## ZrMn4Si2 (space group P42/mnm), (221) surface
r²SCAN results
surface energy: 1.87 J m-2

## (01-15) rhombohedral Co3Cu5 surface (space group R-3m, No. 166)
r²SCAN results
surface energy: 1.94 J m-2

## monoclinic Al2Ti3O5 (space group C2/m, No. 12)
r²SCAN+U results
cell volume per atom: 10.7 Å3/atom

## trigonal Au2SbI (space group P3, No. 143)
r²SCAN+rVV10 results
density: 9.40 g/cm^3
energy relative to competing phases: 74 meV per atom
cohesive energy (E_coh): 3.03 eV per atom
DOS at E_F: 0.17 per eV per atom

## tetragonal K13Fe17O32 (space group I-4, No. 82)
HSE06 results
computed direct band gap: 2.88 eV
density: 3.30 g/cm^3
energy relative to competing phases: 31 meV per atom

## Cu12Mo3O16(SO4)5 (space group Pm)
r²SCAN+U results
remark: not an altermagnet
current spin polarization along the optimal direction: 0.00 %
maximum altermagnetic spin splitting: 0.00 eV
average altermagnetic (AM) splitting of opposite-spin bands: 0.000 eV

## monoclinic Cu2ZnMn(AsO4)2 (space group C2/m, No. 12)
r²SCAN+U results
E_form: -1.41 eV per atom

## Co2IrSn (space group P3m1)
r²SCAN results
density: 11.72 g/cm^3
energy relative to competing phases: 23 meV per atom
cohesive energy (E_coh): 5.06 eV per atom
DOS at E_F: 0.66 per eV per atom

## monoclinic manganese trifluoride (MnF3) (space group C2/c, No. 15), element: Mn
r²SCAN+U+V (U and V by linear response) results
maximum atomic moment m_max within r²SCAN+U+V: 3.30 μ_B

## orthorhombic Be3Zn3P4 (space group Pmm2, No. 25)
r²SCAN results
E_form: -0.26 eV per atom

## orthorhombic La3Si3Sb (space group Cmcm, No. 63)
r²SCAN results
density: 5.47 g/cm^3
energy relative to competing phases: 42 meV per atom
cohesive energy (E_coh): 4.99 eV per atom
DOS at E_F: 0.41 per eV per atom

## (100) cubic LiHgIn3Bi4 surface (space group P-43m, No. 215)
r²SCAN+rVV10 results
surface energy: 0.48 J m-2